First-principles data

Q: What does r2SCAN+SOC give for a neutral missing Ca atom in CaPt2Ga2 in P4/nmm (30-atom cell)?
A: The density of electronic states g(E) within roughly 0.4 eV on either side of the Fermi level is 0.393 states/eV per atom.